| Formula | Space group | System | Theory | Remark | Result |
|---|---|---|---|---|---|
| TaRh | Pm-3m | - | PET-OMat-S (machine-learned potential) | - | volume 16.3 Å³ per atom |
| ThBi | Pm-3m | - | SOGGA11 | - | energy of formation -0.54 eV per atom |
| Nb2Ru3IrCo2 | Pmm2 | at 10 GPa | DFT (LDA) | - | theoretical band gap 0.00 eV |
| Pb7S2Se2Te3 | C2/m | - | DFT-PBEsol | - | volume 29.7 Å³ per atom |
| HfCuGa2 | Cmcm | at 8 GPa | r2SCAN-L | - | density of states within about 0.2 eV of the Fermi level 0.434 states/eV per atom |
| Sr3Al2Ge2 | Immm | -2.25% biaxial strain in the (100) plane, other dimensions held | DFT (r2SCAN) | - | density of states within about 0.2 eV of the Fermi level 0.266 states/eV per atom; energy relative to the unstrained cell 10.69 meV/atom; mean in-plane stress, positive in tension -2.696 GPa |
| GdOH | R-3m | +3% biaxial strain in the (0001) plane | DFT-PBEsol | doubtful | mean electron mass 8.21 electron masses |
| anatase TiO2 | - | - | HSE06+BSE | - | median energy of the optical transitions 5.883 eV |
| SnGeSc4Te8 | R3m | - | hybrid DFT (HSE06) | - | theoretical band gap 1.20 eV |
| Fe6AlGe | P-6m2 | spins ferromagnetic | DFT (r2SCAN) | - | density of states within about 0.2 eV of the Fermi level 0.525 states/eV per atom; spin polarisation near the Fermi level -28.68 %; largest spin moment on one atom 2.637 μB |
| Zn2HfZrN4 | P2/m | - | HISS+SOC | doubtful | mean electron mass 0.52 electron masses |
| Ta2Nb5 | I4/mmm | - | DFT (r2SCAN) | - | lattice constant a 3.301 Å; lattice constant c 23.13 Å; density 10.89 g/cm³; mean distance to the nearest neighbour 2.855 Å; shortest distance from Nb to its first shell of neighbours 2.852 Å; longest distance from Nb to its first shell of neighbours 2.861 Å |
| B6Bi | R-3m | - | PET-OMAD-S (machine-learned potential) | without LO-TO splitting | top optical phonon 967 cm⁻¹ |
| KNbS3 | Amm2 | - | B3PW91 | doubtful: the step to a band edge, which was taken from another method's bands, may not hold here | theoretical smallest direct gap 2.078 eV |
| AgSnGe2Te4 | P2/m | - | hybrid DFT (HSE06) | - | density of states within about 0.2 eV of the Fermi level 0.340 states/eV per atom |
| Ti2Pt3Ni3 | Pmmm | - | PET-OMat-S (machine-learned potential) | - | volume 13.6 Å³ per atom |